{"formula": "Y(OH)2Cl", "sg": "P21/m", "xc": "r²SCAN+rVV10", "magnetic moment [μB/atom]": 0.00}
{"formula": "Ti2Co3RhIn2", "sg": "P4/nmm", "xc": "DFT-PBEsol", "bulk modulus [GPa]": 183}
{"formula": "Cu3Zn2O5", "sg": "P1", "xc": "DFT-r2SCAN", "largest atomic moment [μB]": 0.59, "magnetisation [T]": 0.00, "lead of parallel spins over the best other order [meV per magnetic atom]": -65}
{"formula": "V3AlBi", "sg": "R3m", "xc": "r²SCAN+rVV10", "density [g/cm³]": 7.01, "energy above competing phases [meV/atom]": 36, "cohesive energy [eV/atom]": 4.40, "states at Fermi level [per eV per atom]": 0.13}
{"formula": "Sr2HfS4", "sg": "I-42d", "xc": "DFT-HSE06", "theoretical least direct gap [eV]": 2.27}
{"formula": "MgFe2O4", "sg": "Fd-3m", "expt.": "ordered moment = 2.48 μB (spinel, for Fe, Fe3+ on octahedral B site, 14 mol% Mg on A sites, neutron diffraction), saturation magnetisation = 0.138 T (spinel, 298 K, depends on heat treatment)", "xc": "r²SCAN+U", "largest atomic moment [μB]": 4.03, "magnetisation [T]": 0.00, "lead of parallel spins over the best other order [meV per magnetic atom]": -2.3}
{"formula": "Ba3YInSb4", "sg": "Pna2_1", "xc": "DFT-r2SCAN", "density [g/cm³]": 5.20, "energy above competing phases [meV/atom]": 70, "cohesive energy [eV/atom]": 3.65}
{"formula": "AgGaSiO5", "sg": "Pnnm", "xc": "DFT-r2SCAN", "volume [Å³/atom]": 12.9}
{"formula": "MnFe2GaN4", "sg": "I-4", "xc": "DFT-r2SCAN", "magnetic moment [μB/atom]": 0.50}
{"formula": "LaMo3N5", "sg": "Cmcm", "xc": "DFT-r2SCAN", "volume [Å³/atom]": 11.4}
{"formula": "Ge2SiS6", "sg": "Fdd2", "xc": "r²SCAN+rVV10", "density [g/cm³]": 2.96, "energy above competing phases [meV/atom]": 0, "cohesive energy [eV/atom]": 4.01}
{"formula": "La3Co2C3", "sg": "Pm", "xc": "DFT-r2SCAN", "volume [Å³/atom]": 18.1}
{"formula": "CuCr4VS8", "sg": "Pmma", "xc": "DFT-r2SCAN", "bulk modulus [GPa]": 97}
{"formula": "V3(PO4)2", "sg": "C2/m", "xc": "r²SCAN+U", "shear modulus [GPa]": 86, "Young's modulus [GPa]": 217}
{"formula": "VPd6Te2", "sg": "I4mm", "xc": "DFT-r2SCAN", "largest atomic moment [μB]": 1.72, "magnetisation [T]": 0.00, "size of the spin polarisation at Fermi level [%]": 0.00, "lead of parallel spins over the best other order [meV per magnetic atom]": -21}
{"formula": "scheelite-type calcium selenate", "xc": "DFT-r2SCAN", "volume [Å³/atom]": 12.4}
{"formula": "Y2Rh3AuHg2", "sg": "P-4m2", "xc": "r²SCAN+rVV10", "bulk modulus [GPa]": 134}
{"formula": "Mg6RuO8", "sg": "Fm-3m", "xc": "DFT-HSE06", "theoretical band gap [eV]": 2.03}
{"formula": "Co4Ga", "sg": "R-3m", "xc": "PBEsol+DMFT at 600 K with a fixed double counting, paramagnetic", "paramagnet's gap by DMFT [eV]": 0.0, "mass enhancement by DMFT": 4.29, "electronic heat capacity coefficient γ by DMFT, per formula unit [mJ/(mol K²)]": 123.9, "largest instantaneous local moment along one axis by DMFT [μB]": 1.89, "paramagnet's largest lasting local moment along one axis by DMFT [μB]": 1.65}
{"formula": "Ti3Ta3Mn6Ge5Si", "sg": "Pm", "xc": "r²SCAN+DMFT at 600 K with a fixed double counting", "magnetic ions' share of the states at the poorer edge of the gap by DMFT, taken as 0 if there is no gap or a wide band sets it [%]": 0.00}
{"formula": "VMnC", "sg": "Pmn2_1", "xc": "DFT-r2SCAN", "formation energy [eV/atom]": -0.28}
{"formula": "MnTh2N3", "sg": "Immm", "case": "(013) surface", "xc": "DFT-r2SCAN", "work function [eV]": 3.06}
{"formula": "Sm4EuNi3C", "sg": "Cmcm", "xc": "DFT-r2SCAN", "remark": "4f moments left out; the magnetic order is undecided", "magnetic moment [μB/atom]": 0.85}
{"formula": "Sr3V2MoGe3", "sg": "Pmmm", "xc": "DFT-r2SCAN", "magnetic moment [μB/atom]": 0.03}